DFT results

* YbSe4Br6 (space group P-1): r2SCAN+rVV10 minimum Se–Se interatomic distance 2.34 Å, minimum Yb–Br interatomic distance 2.75 Å
* Hf₂Nb₂Ru (space group No. 139): r2SCAN meta-GGA minimum Nb–Nb interatomic distance 2.76 Å, minimum Hf–Ru interatomic distance 2.82 Å
* CrPSe (space group P213): r2SCAN meta-GGA minimum P–Se interatomic distance 2.30 Å, minimum Cr–P interatomic distance 2.45 Å
* ScIr₂B₂ (space group No. 139): r2SCAN meta-GGA minimum B–B interatomic distance 1.98 Å, minimum Ir–B interatomic distance 2.21 Å, minimum Sc–Ir interatomic distance 2.85 Å
* CuSe₂O₅ (space group No. 60): r2SCAN+U minimum Se–O interatomic distance 1.66 Å, minimum Cu–O interatomic distance 1.95 Å
* Y₆In₃O (space group No. 36): r2SCAN meta-GGA minimum Y–O interatomic distance 2.18 Å, minimum In–In interatomic distance 2.91 Å, minimum Y–In interatomic distance 3.15 Å
* Hf2ZrAl2 (space group P4/mbm): r2SCAN meta-GGA minimum Al–Al interatomic distance 2.59 Å, minimum Hf–Al interatomic distance 2.78 Å, minimum Zr–Al interatomic distance 3.05 Å
* TaNb₂MoCo₂ (space group No. 42): r2SCAN meta-GGA minimum Co–Co interatomic distance 2.46 Å, minimum Mo–Co interatomic distance 2.58 Å, minimum Nb–Co interatomic distance 2.58 Å, minimum Ta–Co interatomic distance 2.59 Å